{"compound": "diboron trioxide-I", "system": "wavelength: 248, thickness: 2000, diameter: 50, bias: 3, gap: HSE06, bands: semilocal, hole mobility: 0.31", "method": "a photodiode's simulation (drift-diffusion from r2SCAN and HSE06, with an input set by hand)", "remark": "with an input set by hand", "QE (λ = 248 nm) [%]": 0.00, "bandwidth-efficiency product (BEP) [GHz]": 0.00}
{"compound": "Hg6Si2O7", "space_group": "C2/m", "method": "a photodiode's simulation (drift-diffusion, with HSE06's gap and AMSET on r2SCAN's bands)", "QE (λ = 248 nm) [%]": 100}